When CdHgSSe (space group R3m, #160) is calculated with LDA, the E_f is -0.47 eV per atom.
We ran PBEsol on CsCNTe (space group Pnma, #62) and found that its E_f is -0.20 eV per atom.